DFT results

crystal  system  theory  remark  Mo 3d5/2 core-level binding energy relative to EF (calibrated against one experimental peak) [eV]
bare Nb(110)  Mo atom (in Cl4Mo; bonded to 4 Cl, and to 4 Nb of the surface) of the adsorbed product of the step MoCl5 → MoCl4* + Cl*, coverage 0.81 per nm²  RPBE ΔSCF on r2SCAN+rVV10 geometries  its lab check passed, but had no case like this; its calibration, in a metal, may not carry over; the product may have lower forms; less sure for a transition metal in a compound  227.43